Simulation summary

Within r²SCAN+rVV10//rev-vdW-DF2, the fragmentation of adsorbed Mo(PF3)5 into Mo(PF3)4 and PF3 adspecies on Si-terminated t-MoSi2(112) (remark: this method puts whole depositions too far uphill; the surface itself rearranges) is found to have a surface reaction energy ΔE, each adsorbate in its own cell of -0.20 eV.